Simulation summary

Within DFT (PBEsol), the band of the rock of CH3 bonded to C (mixed with the C-C stretch of CH3 bonded to C; rock of CH3 bonded to N; the 4th highest in wavenumber of 4 such; 2 modes per cell) at the reacting site after the step Si-H* + Hf(NEtMe)4 → Si-Hf(NEtMe)3* + HNEtMe on dimerized Si(100) slab (2×1 reconstruction, one terminal H per dimer atom) (1.2 nm² per periodic cell) (remark: not checked against measurements; the product may have lower forms; rough, from few k-points) is found to have an infrared intensity (per cell, summed over both in-plane directions) of 82 km/mol. Within DFT (PBEsol), the band of the rock of CH3 bonded to O (6 modes per cell) at the reacting site after the step O-H* + Hf(OMe)4 → O-Hf(OMe)3* + MeOH on (101) surface of α-cristobalite SiO2 with 4.9 Q³ silanols/nm² (1.6 nm² per periodic cell) (remark: not checked against measurements; the product may have lower forms; rough, from few k-points) is found to have an infrared intensity (per cell, summed over both in-plane directions) of 110 km/mol.